First-principles data

PBEsol on HSE06 geometries predicts that C on Si's site next to C on Si's site in β-Si3N4 (space group P63/m) (charge +1, spin 1/2, about Cs symmetry, nucleus: N with 1 C at 1.53 Å and 2 Si at 1.76 to 1.77 Å, 2.41 Å from the atom with the most spin, mean of 2 alike) (remark: the sign means little, as η is near 1) has a C_Q(¹⁴N) of -3.69 MHz.